DFT results

We ran r2SCAN+rVV10 on the etch step (*O)SiF3 + H2O(g) → *OH + SiF3(OH)(g) (H2O breaking the last Si-O back bond; once the site has reacted with 2 HF) on amorphous SiO₂ with a free OH density of 1.4 nm⁻² (at the Si that starts bonded to F at 1.56, F at 1.57, F at 1.58 and O at 1.59 Å, whose 1.59 Å bond breaks, 1.45 nm² cell) (remark: one patch of a glass that a learned potential made; one site of one small amorphous model; the surface is metastable, as it has a lower form) and found that its highest occupied level of the slab (before the step, relative to vacuum) is -7.97 eV, its lowest unoccupied level of the slab (before the step, relative to vacuum) is -2.32 eV and its change in the cell's outward dipole (at the transition state, from the surface before the step) is -0.20 e Å.
We ran r2SCAN+rVV10 on the etch step *AlF2 + *O + HF(g) + HF(g) → *AlF2-F + *O-H + HF(g) (HF splitting its H-F bond over AlF2 and O, with a second HF as the proton's relay) on α-Al₂O₃(0001) fluorinated to 5.1 terminal F and 5.1 bridging F per nm² (1.37 nm² cell) and found that its highest occupied level of the slab (before the step, relative to vacuum) is -10.28 eV and its lowest unoccupied level of the slab (before the step, relative to vacuum) is -3.75 eV.